Calculated properties

[G0W0@r2SCAN] germanium ditelluride (space group Fdd2): theoretical G₀W₀ quasiparticle band gap = 1.47 eV [experiment: GeTe2 (phase not stated): optical gap = 0.81 eV (film, annealed at 160 °C, partly crystallised, Tauc plot)]
[r2SCANh] delafossite CuFeO2 (space group R-3m): theoretical smallest direct band-gap energy E_g,dir = 1.70 eV, volumetric mass density = 5.56 g/cm^3, ΔE vs. competing phases = 16 meV atom⁻¹ [experiment: density = 5.41 g/cm³ (delafossite, natural mineral)]
[r2SCAN+rVV10] KCaBr3 (space group Pnma): volume = 32.4 A^3/atom
[r²SCAN] Sr2AsBr (space group R-3m): volumetric mass density = 4.12 g/cm^3, ΔE vs. competing phases = -40 meV atom⁻¹, E_coh per atom = 3.79 eV/atom
[r²SCAN] RhRuCe (space group Imma), (121)-oriented surface: workfunction = 3.26 eV
[r²SCAN] orthorhombic Fe3B (space group Pnma), interstitial C: E_b of one added C atom = -1.53 eV, relaxation volume Ω_rel of an interstitial carbon atom = 4.9 Å³, change in the cell's net magnetic moment due to a single carbon interstitial = -1.33 μ_B
[r²SCAN] Mo4N3 (space group Imm2), neutral N vacancy: vacancy-induced change in total magnetic moment = 0.00 μ_B
[r²SCAN] Pt5Y3 (space group P-62m): volume = 20.2 A^3/atom